Simulation summary

When VPd₂Zn (#123) (same cell size and shape as VNi₂Zn) is calculated with GGA-PBEsol, the D(E) averaged from about 0.2 eV below to about 0.2 eV above E_F is 0.441 states/eV per atom and the average v_F is 5.095 10⁵ m/s.
We ran r2SCAN+D3(BJ)-ATM on Sn₂GaO (#160) and found that its D(E) averaged from about 0.2 eV below to about 0.2 eV above E_F is 0.347 states/eV per atom and its average v_F is 8.984 10⁵ m/s.
We ran rVV10+SOC on ZrV₂NbN₄ (#123) (remark: not the ground state) and found that its D(E) averaged from about 0.2 eV below to about 0.2 eV above E_F is 0.729 states/eV per atom, its maximum local spin moment is 1.179 μ_B and its largest orbital moment magnitude on any atom is 0.017 μ_B.
We ran rMS-RPBEl on LaNiAl3 (I-4m2) and found that its D(E) averaged from about 0.2 eV below to about 0.2 eV above E_F is 0.576 states/eV per atom.